Simulation summary

crystal & space group & case & functional & remark & isotropic ²⁹Si hyperfine coupling a [MHz] & axial ²⁹Si hyperfine coupling b (A∥ = a + 2b) [MHz] \\
\hline
diamond cubic Si & Fd-3m & Ti on Si's site, charge -1, spin 1/2, about D2d symmetry, nucleus: Si with 4 Si at 2.33 to 2.36 Å, 3.89 Å from the atom with the most spin, mean of 8 alike & PBEsol on HSE06 geometries & sensitive to the k-mesh; the isotropic part lacks core polarization & -37.9 & -0.19 \\